Ca3BO3As [P6_3/mmc] | r²SCAN+rVV10 | net magnetic moment μ 0.00 μB per atom
Zn9Ni4Tb11 [Cmmm] | r2SCAN (remark: 4f moments left out) | net magnetic moment μ 0.00 μB per atom
HfNb2H4 [I41/a] | r2SCAN | net magnetic moment μ 0.00 μB per atom
Ga2MgPbN4 [I-42m] | r2SCAN | net magnetic moment μ 0.00 μB per atom
V3ZnO8 [Iba2] | r²SCAN+U (remark: the magnetic order is undecided) | net magnetic moment μ 0.08 μB per atom
Cd3TeSe2 [Cc] | r²SCAN+rVV10 | net magnetic moment μ 0.00 μB per atom
A15 PtNb3 [Pm-3n] | r2SCAN | net magnetic moment μ 0.00 μB per atom
Te2Se [P63mc] | r²SCAN+rVV10 | net magnetic moment μ 0.00 μB per atom